Computed values

formula	system	theory	remark	Bader charge of the reacting O atom at the transition state [e]	Bader charge of the reacting Si atom at the transition state [e]	Bader charge of the reacting B atom at the transition state [e]	Bader charge of the reacting H atom at the transition state [e]
dried amorphous SiO2, with strained, exposed Si and 1.4 free OH per nm²	reaction B2H6 → B2H5* + H* (in which further bonds part too, opening one of the surface's Si-O bonds), 1.45 nm² cell	r2SCAN+rVV10	one patch of a glass that a learned potential made; the slab has a lower form	-1.60	3.29	1.92	-0.73